crystal	space group	functional	energy of formation [eV per atom]
Mn3Fe2Co2	#69	PET-OMat-S (machine-learned potential)	0.1